First-principles data

Task: estimate the r²SCAN with hybrid band edges result for the Si$_{0.8}$Al$_{0.2}$O$_{1.9}$–GaN interface (remark: a learned potential made the glass; this method failed a lab check: barrier for electrons).
Answer: conduction band offset (Si$_{0.8}$Al$_{0.2}$O$_{1.9}$ minus GaN) 3.688 eV